First-principles data

1. LuICl2 (C2/m, monoclinic): r2SCAN+rVV10 shifted to the HSE06 gap E_onset (direct absorption, α = 1/μm) 4.95 eV, calculated offset of the absorption onset above the band gap 0.31 eV, E_onset (direct absorption, α = 10/μm) 5.02 eV, α at 589 nm (direct transitions only) 0.00 per μm, theoretical maximum power conversion efficiency of a 0.5 μm thick solar cell from direct absorption 0.0 %
2. CrLi3H6 (R-3c, rhombohedral): hybrid DFT (HSE06) calculated direct band gap 4.25 eV